[rev-vdW-DF2] α-cristobalite SiO2(101) with 4.9 single silanols per nm², band of the bend of OH bonded to Si (mixed with the Si-O stretch of OH bonded to Si; motion of the slab's own bonds; 5 modes per cell) at the reacting site after the step O-HfCl3* + Me2NNH2 → O-HfCl2(NHNMe2)* + HCl (earlier: HfCl4 binds at O-H and loses Cl as HCl), 1.6 nm² cell (remark: not checked against measurements; the product may have lower forms): IR intensity per cell with the field normal to the surface = 320 km/mol